DFT results

1. Sc2SiGeTe6 in R3, #146: optPBE-vdW hole conductivity effective mass (directional harmonic mean) 0.304 m₀
2. NaLiCdO2 in P3m1, #156: r²SCAN+D4 (remark: without LO-TO splitting) top zone-centre optical mode 506 cm^-1